Task: estimate the WC result for GaMn2Re (space group Fm-3m, no. 225) (remark: doubtful: the average over energy may be far from the value at the Fermi level itself, and can even change the other way).
Answer: density of states within about 0.2 eV of the Fermi level 0.668 states/eV per atom

Q: What does LAK give for Al2PtTa6 (space group P-62m, no. 189)?
A: The density of states within about 0.2 eV of the Fermi level is 0.433 states/eV per atom.

Q: What does HSE06 give for Ta2MoOs (space group Fm-3m) (+4.5% biaxial strain in the (111) plane)?
A: The density of states within about 0.2 eV of the Fermi level is 0.107 states/eV per atom.

Task: estimate the HISS result for AuHfIr (space group Cmcm, no. 63).
Answer: density of states within about 0.2 eV of the Fermi level 0.418 states/eV per atom

Task: estimate the HSE06 result for AgHfMgTi (space group P4mm, no. 99).
Answer: density of states within about 0.2 eV of the Fermi level 0.267 states/eV per atom and mean Fermi velocity 5.930 10⁵ m/s

Task: estimate the LDA result for BaCrS2 (space group P4/nmm, no. 129) ((001)-plane biaxial strain: +3%).
Answer: density of states within about 0.2 eV of the Fermi level 0.205 states/eV per atom, spin polarisation near the Fermi level 39.66 %, largest spin moment on one atom 3.068 μB, magnetocrystalline anisotropy (positive for an easy axis) 0.065 meV/atom, magnetocrystalline anisotropy per volume (positive for an easy axis) 0.450 MJ/m³ and orbital moment of the most magnetic element -0.031 μB

Q: What does HSE06 give for Ge2Mn2U (space group I4/mmm, no. 139) (remark: doubtful: the average over energy may be far from the value at the Fermi level itself, and can even change the other way)?
A: The density of states within about 0.2 eV of the Fermi level is 0.520 states/eV per atom.

Q: What does AM05 give for Nb3B2 (space group P4/mbm) (+3% uniaxial strain along [110])?
A: The density of states within about 0.2 eV of the Fermi level is 0.274 states/eV per atom.

Q: What does HSE06 give for Fe4IrNiSi2 (space group P-4m2)?
A: The density of states within about 0.2 eV of the Fermi level is 0.185 states/eV per atom, the spin polarisation near the Fermi level is 57.49 % and the largest spin moment on one atom is 3.188 μB.

Task: estimate the WC result for V2MoNi (space group P4/mmm) (at 1.5 GPa).
Answer: density of states within about 0.2 eV of the Fermi level 1.276 states/eV per atom

Task: estimate the PBEsol result for YPtPO (space group P4/nmm) (on the lattice of LaPtPO).
Answer: density of states within about 0.2 eV of the Fermi level 0.337 states/eV per atom

Task: estimate the v2-sregTM result for In3Sc4Se (space group Cmmm, no. 65).
Answer: density of states within about 0.2 eV of the Fermi level 0.663 states/eV per atom

Q: What does AM05 give for B3InN3P (space group Amm2, no. 38)?
A: The density of states within about 0.2 eV of the Fermi level is 0.326 states/eV per atom.

Q: What does r2SCAN give for GaGdRh (space group P-62m, no. 189)?
A: The density of states within about 0.2 eV of the Fermi level is 0.586 states/eV per atom, the spin polarisation near the Fermi level is -1.55 % and the largest spin moment on one atom is 6.839 μB.

Q: What does r2SCAN give for Nb6Cr (space group C2/m) (+3% biaxial strain in the (010) plane)?
A: The density of states within about 0.2 eV of the Fermi level is 1.154 states/eV per atom, the energy relative to the unstrained cell is 18.17 meV/atom and the mean in-plane stress, positive in tension is 5.997 GPa.

Task: estimate the PBEsol result for PbTiSe3 (space group Pm-3m).
Answer: density of states within about 0.2 eV of the Fermi level 0.489 states/eV per atom